Simulation summary

Calculations on Tl3WO3F3 (#146) (under an applied pressure of 2 GPa) with HSE06 yield a cell volume per atom of 18.2 Å³ per atom.

Calculations on Sn2PtS3Se3 (#156) (uniaxial [1-100] strain of +0.5%) with rev-vdW-DF2 yield a cell volume per atom of 22.9 Å³ per atom.

Calculations on AuCuIn2Si4 (#156) with PET-MAD-S 1.6 (machine-learned potential) yield a cell volume per atom of 19.0 Å³ per atom.

Calculations on HfAu4 (#87) with HSE06 yield a cell volume per atom of 17.8 Å³ per atom.